Simulation summary

At the HSE06 (relaxed in HSE06) + transition-state theory with r2SCAN prefactors level, interstitial H in amorphous InGaZnO4 (cooling rate of 3 × 10¹² K/s) (mean across sites) (remark: a learned potential made the glass; not checked against measurements; leaves out hops that are too fast for the theory, which lowers the mean) shows a lg(k/s⁻¹) of the lowest-barrier H⁺ hop to a different O at 400 °C, charge state +1 of 8.3.